- orthorhombic Al1 Si1 Ti1 (space group Cmcm): r²SCAN elongation ratio of the Wulff shape 1.13, flatness of the Wulff construction 1.05, proportion of the equilibrium particle surface occupied by the dominant facet type 30.5 %, area-weighted mean surface energy from the Wulff construction 1.68 J/m², E_form (5 nm NP) -0.307 eV per atom, sphericity of the equilibrium crystal shape 0.95
- cubic antiperovskite MgNi3C(110) surface, treated as non-magnetic: GGA-PBEsol work function φ 4.58 eV
- tetragonal Ag3 Al1 Sc4 (space group P4/mmm): r²SCAN mean atomic volume 19.8 Å³ per atom
- triclinic Cr1 K4 O4 (space group P-1): r²SCAN ρ_calc 2.74 g/cm³, energy above the convex hull of competing phases -52 meV/atom, energy of cohesion 3.89 eV per atom